KSbS$_2$ [R$\bar{3}$m, no. 166] by r²SCAN+rVV10 => m$_h$* along the heaviest direction 17.21 m₀, separation ΔE between the top valence band and the next lower band at the hole band edge 1.56 eV, closest approach in energy of the next band to the lowest conduction band in the vicinity of the CBM 1.20 eV, minimum splitting between the top two valence bands near the VBM 1.21 eV, largest effective mass of either carrier type along any direction 17.21 m₀
PbRbI$_3$ [Cmcm, no. 63] by r²SCAN+rVV10 => m$_h$* along the heaviest direction 0.89 m₀, separation ΔE between the top valence band and the next lower band at the hole band edge 0.42 eV, closest approach in energy of the next band to the lowest conduction band in the vicinity of the CBM 0.00 eV, minimum splitting between the top two valence bands near the VBM 0.30 eV